Simulation summary

crystal & space group & case & functional & remark & result \\
\hline
CuInSeS & R3m, no. 160 & - & r2SCAN & - & rms displacement of Cu along c at 298 K 0.145 Å; √⟨u_⊥c²⟩ of Cu at 298 K 0.135 Å; rms displacement of In along c at 298 K 0.113 Å; √⟨u_⊥c²⟩ of In at 298 K 0.113 Å; rms displacement of Se along c at 298 K 0.109 Å; √⟨u_⊥c²⟩ of Se at 298 K 0.115 Å \\
sodium chloride (100)/copper tantalum sulfide (100) junction & - & - & r²SCAN+rVV10 & - & separation work 0.34 J m-2; dipole-induced potential shift at the interface -1.59 eV \\
Sb$_{1.267}$As$_{0.733}$Te$_{3}$ & R$\bar{3}$m, no. 166 & random alloy & HSE06 & - & calculated band-gap bowing 0.48 eV \\
La2Co2Te & P63/mmc & - & r²SCAN+SOC & - & magneto-crystalline anisotropy energy density K$_{MCA}$ -0.016 MJ/m³; magnetocrystalline anisotropy (MCA) -0.0065 meV per magnetic atom \\
Sr$_{4}$HgSn$_{2}$ & R$\bar{3}$m, no. 166 & - & r2SCAN & - & EFG V$_{zz}$ (Hg) 1.95 ×10²¹ V/m²; η$_{Q}$(Hg) 0.00; magnitude of e²qQ/h at the Hg site 18.3 MHz; position of the highest-frequency peak in the mercury NQR spectrum 9.14 MHz \\
monoclinic SrNb$_{2}$O$_{6}$ & - & - & r2SCAN & - & electron polaron effective mass 5.7 mₑ \\
TiFeGa$_{5}$ & P4/mmm, no. 123 & - & r²SCAN+SOC & - & magneto-crystalline anisotropy energy density K$_{MCA}$ -0.44 MJ/m³; magnetocrystalline anisotropy (MCA) -0.29 meV per magnetic atom \\
RhIrIn$_{4}$ & P4/mmm, no. 123 & 193Ir Mössbauer spectrum & r2SCAN & - & Ir quadrupole splitting -0.10 mm/s; EFG V$_{zz}$ (Ir) -0.64 ×10²¹ V/m²; η$_{Q}$(Ir) 0.00 \\
Ac$_{4}$Ir$_{2}$S & R$\bar{3}$m, no. 166 & - & r²SCAN+rVV10 & - & EFG V$_{zz}$ (Ir) -2.61 ×10²¹ V/m²; η$_{Q}$(Ir) 0.00; magnitude of e²qQ/h at the Ir site 51.5 MHz; position of the highest-frequency peak in the iridium NQR spectrum 25.8 MHz \\
ZrIr$_{4}$Zn$_{2}$Ge & P4/mmm, no. 123 & - & r2SCAN & - & magnitude of e²qQ/h at the Ir site 208 MHz; position of the highest-frequency peak in the iridium NQR spectrum 107 MHz \\
BaTi$_{2}$O$_{5}$ & Pnma, no. 62 & electrons & r²SCAN+SOC & - & maximum PF/τ at 600 K 17 ×10¹⁰ W/(m K² s) \\
BiAlCrO6 & P42nm & - & r²SCAN+SOC & - & magneto-crystalline anisotropy energy density K$_{MCA}$ 0.030 MJ/m³; magnetocrystalline anisotropy (MCA) 0.018 meV per magnetic atom \\
zinc-blende AlP & F-43m & Al on P's site & r²SCAN with HSE06 band edges & - & number of unpaired electrons (q = 0) 2 \\
Ca$_{2}$Al$_{2}$O$_{5}$ & Ima2, no. 46 & Cr dopant on an Al site (Cr$_\text{Al}$), 4a site, fractional coordinates 0, 0, 0.49, growth limit where the defect forms most readily & r²SCAN with HSE06 band edges & further charges may be stable & defect formation energy at the valence band maximum (q = 0) 0.07 eV \\
Rb6I5 & C2/m & - & HSE06 & - & calculated direct band gap 0.82 eV; calculated band gap with SOC 0.63 eV \\
K3LiAuO4 & C2/c & - & r2SCAN & - & EFG V$_{zz}$ (Au) 41.0 ×10²¹ V/m²; η$_{Q}$(Au) 0.18 \\
La8Au2Al & Imm2 & 197Au Mössbauer spectrum & r2SCAN & - & η$_{Q}$(Au) 0.81 \\
Sc$_{4}$Cu$_{2}$AuAl & R$\bar{3}$m, no. 166 & - & r2SCAN & - & magnitude of e²qQ/h at the Au site 26.6 MHz; position of the highest-frequency peak in the gold NQR spectrum 13.3 MHz \\
Cu3O4 & P21/c & - & HSE06 & - & size of the largest magnetic moment inside any copper atomic sphere 0.66 Bohr magnetons \\
CsRhIrSb$_{2}$ & I$\bar{4}$m2, no. 119 & - & r²SCAN+rVV10 & - & EFG V$_{zz}$ (Ir) 10.7 ×10²¹ V/m²; η$_{Q}$(Ir) 0.00; magnitude of e²qQ/h at the Ir site 211 MHz; position of the highest-frequency peak in the iridium NQR spectrum 105 MHz \\
PdAg$_{2}$Au & P4/mmm, no. 123 & - & r2SCAN & - & EFG V$_{zz}$ (Au) 8.84 ×10²¹ V/m²; η$_{Q}$(Au) 0.00; magnitude of e²qQ/h at the Au site 117 MHz; position of the highest-frequency peak in the gold NQR spectrum 58.5 MHz \\
Ba$_{2}$CaLa & P4mm, no. 99 & - & r2SCAN & - & EFG V$_{zz}$ (Ca) 0.90 ×10²¹ V/m²; η$_{Q}$(Ca) 0.00; magnitude of e²qQ/h at the Ca site 0.892 MHz; position of the highest-frequency peak in the calcium NQR spectrum 0.191 MHz \\
HfNiRhPd & Pmmm, no. 47 & - & r²SCAN+SOC & - & orbital moment per Rh atom (M ∥ a) 0.018 Bohr magnetons; orbital moment per Pd atom (M ∥ a) 0.009 Bohr magnetons; hafnium orbital moment m$_{orb}$ for S ∥ c -0.005 Bohr magnetons; nickel orbital moment m$_{orb}$ for S ∥ c 0.041 Bohr magnetons \\
PtAl (111)/nickel antimonide (0001) junction & - & - & r²SCAN+rVV10 & - & separation work 3.17 J m-2 \\